crystal & symmetry & system & theory & calculated smallest direct gap [eV] & experiment \\
\hline
monoclinic Na2CdSnSe4 & C2/m & (010) in-plane biaxial strain of -2.25% & HSE06 & 1.270 & - \\
orthorhombic GeSi15 & Amm2 & - & PBE0@PBE & 1.843 & - \\
YScIn2N4 & Pmm2 & -0.8% uniaxial strain along [100] & optB88-vdW & 1.251 & - \\
orthorhombic Pb2HfSnO6 & Pmm2 & +1.6% strain applied along the [100] axis & HSE06@PBE & 3.700 & - \\
tetragonal HfZrO4 & P-4m2 & - & r2SCAN & 4.927 & - \\
trigonal MgB2H8 & P-3m1 & - & HSE06 & 6.151 & - \\
tetragonal Cd2ZnS3 & I-4m2 & +1% strain applied along the [100] axis & HSE06@PBE & 2.237 & - \\
trigonal In4Se3S & P3m1 & - & GW (G0W0 from PBE) & 1.013 & - \\
rhombohedral CdZnS2 & R3m & in the unit cell of CdZnSe2 & HSE06@PBE & 1.956 & - \\
TiO2 & P3221 & - & HSE06 & 5.135 & TiO2 (anatase, I41/amd): smallest direct gap = 3.5 eV \\
trigonal In5GaP6 & P3m1 & +1.5% strain applied along the [0001] axis & HSE06@PBE & 1.179 & - \\
hexagonal ScGaO3 & P6_3/mmc & - & r2SCAN & 3.662 & - \\
trigonal CaZnO2 & P3m1 & (11-20) in-plane biaxial strain of -4.5% & PBE & 1.666 & - \\
delta-H3AlO3 & - & (001) in-plane biaxial strain of -1% & PBE0@PBE & 8.505 & - \\
trigonal LaAgOS & P3m1 & +4.5% [1-100]/[0001] shear strain & PBE+D3(BJ) & 0.187 & - \\
BiSbTa2O4S4 & - & two-dimensional crystal & LAK & 2.824 & - \\
trigonal InAlN2 & P3m1 & - & PBE0@PBE & 2.290 & Al0.5In0.5N (alloy, wurtzite, P63mc): optical gap = 2.56 eV (film, sputtered on sapphire, degenerate n-type 10^20-10^21 cm-3, Burstein-Moss shifted) \\
tetragonal Rb5PI2 & P4/mmm & P = 0.5 GPa & PBE+D3(BJ) & 0.838 & - \\
tetragonal Sr2PbTiO6 & I4/m & - & LAK & 2.319 & - \\
Li6MgCl8 & Fm-3m & -2.25% biaxial strain in the (110) plane & HSEsol & 7.617 & - \\
carobbiite (KF) & - & (001) in-plane biaxial strain of +0.8% & PBE0@PBE & 9.096 & unstrained KF (rocksalt, Fm-3m): band gap = 10.7 eV \\
YAH (YAlO3) & - & - & GW (G0W0 from PBEsol) & 5.952 & - \\
rhombohedral SrZrN2 & R-3m & - & HSE06@PBE & 1.862 & - \\
TiWO5 & I4mm & - & PBE & 0.693 & - \\
LuLiH2F2 & R3m & - & HSE06@PBE & 5.440 & - \\
cubic SrZrO3 & Pm-3m & (111) in-plane biaxial strain of +1% & AM05 & 3.442 & - \\
MgCdSTe & P3m1 & +3% biaxial strain in the (0001) plane & HSE06 & 1.554 & - \\
trigonal K2BaMgP2O8 & P-3m1 & ε_biax = -1.5% in the (0001) plane, all other strains zero & HSE06@PBE & 7.671 & - \\
tetragonal SnO2 & P4_2/nmc & - & B3LYP & 2.550 & SnO2 (rutile, P42/mnm): band gap = 3.7 eV (0 K) \\
tetragonal Li3AgCl3Br & I4mm & -1% strain applied along the [110] axis & PBE+D3(BJ) & 3.237 & - \\
monoclinic PbSn2O3 & P2_1/m & - & HSE06@PBE & 2.151 & - \\
tetragonal SnSi2 & I-4m2 & (110) in-plane biaxial strain of -0.8% & LDA & 0.260 & - \\